First-principles data

thortveitite-type scandium pyrogermanate, -3% isotropic strain within the (100) plane
functional: DFT (PBEsol)
energy relative to the unstrained cell: 12.48 meV/atom
mean in-plane stress, positive in tension: -5.377 GPa

trigonal selenium [No. 152], +1.5% [1-100] uniaxial strain
functional: r2SCAN+rVV10
remark: doubtful: it relaxed to a cell whose proportions differ from the given one's by over 8%
energy relative to the unstrained cell: 0.205 meV/atom
uniaxial stress, positive in tension: 0.162 GPa

K2NiF4-type C2S [No. 139], +3% equibiaxial strain in (100), other strain components zero
functional: MACE-MPA-0 (machine-learned potential)
energy relative to the unstrained cell: 20.50 meV/atom
mean in-plane stress, positive in tension: 9.072 GPa

rhombohedral magnesium telluride (MgTe) [No. 166], +1% isotropic strain within the (0001) plane
functional: DFT-LDA
energy relative to the unstrained cell: 1.577 meV/atom
mean in-plane stress, positive in tension: 0.801 GPa

rhombohedral KNaPb2Br6 [No. 146], +0.8% [1-100] uniaxial strain
functional: DFT (PBEsol)
energy relative to the unstrained cell: 0.085 meV/atom
uniaxial stress, positive in tension: 0.098 GPa

w-boron arsenide, +1% equibiaxial strain in (10-10), other strain components zero
functional: PET-OMat-S (machine-learned potential)
energy relative to the unstrained cell: 2.903 meV/atom
mean in-plane stress, positive in tension: 3.243 GPa

CsAg2RhF6 [R-3], +1.6% uniaxial strain along [11-20]
functional: r2SCAN meta-GGA
energy relative to the unstrained cell: 0.405 meV/atom
uniaxial stress, positive in tension: 0.464 GPa

hexagonal In3AlO6 [No. 187], +0.8% [11-20] uniaxial strain
functional: DFT (PBEsol)
energy relative to the unstrained cell: 0.300 meV/atom
uniaxial stress, positive in tension: 1.150 GPa

CoB [Pnma], +4.5% shear strain between [001] and [010]
functional: MACE-MPA-0 (machine-learned potential)
energy relative to the unstrained cell: 9.041 meV/atom
shear stress: 8.283 GPa

tetragonal AlB3N4 [No. 115], +1.2% isotropic strain within the (001) plane
functional: GFN1-xTB (tight binding)
energy relative to the unstrained cell: 3.661 meV/atom
mean in-plane stress, positive in tension: 6.694 GPa

rhombohedral InGaN2 [No. 166], -0.8% isotropic strain within the (10-10) plane
functional: GFN1-xTB (tight binding)
energy relative to the unstrained cell: 1.096 meV/atom
mean in-plane stress, positive in tension: -1.746 GPa

tetragonal AGS, uniaxial [001] strain of +1.5%, laterally clamped
functional: r2SCAN meta-GGA
energy relative to the unstrained cell: 1.190 meV/atom
uniaxial stress, positive in tension: 1.174 GPa